Calculated properties

LDA gives Rb₃CsS₂ in P4̄m2 (remark: doubtful: it includes the strain energy of another functional's geometry) a ΔE_f of -1.12 eV per atom.
optB88-vdW gives Pt₂Ti₃Si in P4/mmm an elastic constant C33 of 298.2 GPa, an elastic constant C44 of 77.94 GPa, a ν_VRH of 0.332, a polycrystalline longitudinal sound velocity of 5.080 km/s, a v_t (polycrystal) of 2.548 km/s and a Debye temperature from elastic wave velocities of 343.4 K.
HSE06+D3 predicts that PbBrI in R3̄m (+2% biaxial strain in the (0001) plane) has a lattice constant a of 4.630 Å, a cell parameter along the c axis of 40.02 Å, a crystal density of 5.552 g/cc, an average nearest-neighbour interatomic distance of 3.161 Å, a shortest I–neighbor distance in the first coordination shell of 3.243 Å and a longest I–X distance (X = first-shell neighbor) of 3.243 Å.
r2SCAN predicts that MgSnO₃ (magnesium metastannate) in Imma has a highest Γ-point phonon frequency of the simulation cell of 747.7 cm⁻¹.